First-principles data

Hf3CrN4 in No. 12
functional: DFT (r2SCAN)
net spin moment: 0.19 Bohr magnetons per atom

MnTe in No. 194, uniaxial [11-20] strain of +2%
functional: DFT (PBEsol)
remark: not the ground state; doubtful
net spin moment: 1.86 Bohr magnetons per atom

cubic Laves phase ErAl2
functional: DFT (r2SCAN)
net spin moment: 1.05 Bohr magnetons per atom
experiment: saturation moment per atom = 2.53 μB (C15)

CoZnO2 in Cm, -2.25% biaxial strain in the (001) plane
functional: DFT (PBEsol)
net spin moment: 0.00 Bohr magnetons per atom